{"compound": "KEuPd₂F₈", "space_group": "I422, tetragonal", "method": "DFT-r2SCAN", "d_NN(Pd–F) [Å]": 1.98, "d_NN(Eu–F) [Å]": 2.38, "d_NN(K–F) [Å]": 2.61}
{"compound": "FeCo₆Pt₁₂", "space_group": "R-3, rhombohedral", "method": "DFT-r2SCAN", "magnetic moment [μB/atom]": 1.04}
{"compound": "Li₂CrV₃O₈", "space_group": "C2/c, monoclinic", "method": "r2SCAN+U", "magnitude of the Cr quadrupole coupling constant [MHz]": 4.60, "highest ν_NQR(Cr) [MHz]": 2.62}
{"compound": "NbO(PO4)", "space_group": "Pna21", "method": "DFT-r2SCAN", "electron effective mass m_e* along the c direction [m_e]": 0.37, "electron mass parallel to the b-axis [m_e]": 28, "m_e* along a [m_e]": 49}